Computed values

Formula & Symmetry & Method & Result \\
\hline
strontium ruthenium antimonide (Sr$_{3}$RuSb$_{3}$) & P1 & r²SCAN+rVV10 & density 5.55 g/cm³; energy above competing phases 76 meV/atom; cohesive energy 3.92 eV/atom; states at Fermi level 0.25 per eV per atom \\
nickel palladium boride (NiPd$_{6}$B) & R$\bar{3}$ & DFT (r2SCAN) & density 10.68 g/cm³; cohesive energy 4.56 eV/atom; states at Fermi level 0.50 per eV per atom \\
strontium nickel carbide (SrNiC) & C2/m & DFT (r2SCAN) & density 4.81 g/cm³; energy above competing phases 40 meV/atom; cohesive energy 4.80 eV/atom; states at Fermi level 0.32 per eV per atom \\
calcium gold antimonide (Ca$_{4}$AuSb$_{3}$) & P2$_{1}$/m & DFT (r2SCAN) & density 5.05 g/cm³; energy above competing phases -5 meV/atom; cohesive energy 3.55 eV/atom \\
Zr$_{2}$GaScLiN$_{5}$ & P3m1 & DFT (r2SCAN) & density 5.17 g/cm³; cohesive energy 5.89 eV/atom \\
Nd$_{2}$Ca$_{2}$Sb$_{2}$O & I4/mmm & DFT (r2SCAN) & density 5.40 g/cm³; energy above competing phases 131 meV/atom; states at Fermi level 0.44 per eV per atom \\
potassium strontium iron oxide (KSrFe$_{3}$O$_{6}$) & C222$_{1}$ & DFT (r2SCAN) & density 3.48 g/cm³; cohesive energy 4.96 eV/atom \\
Cu3AlO6 & Pmma & DFT (r2SCAN) & density 5.37 g/cm³; energy above competing phases 73 meV/atom; cohesive energy 4.46 eV/atom; states at Fermi level 0.31 per eV per atom \\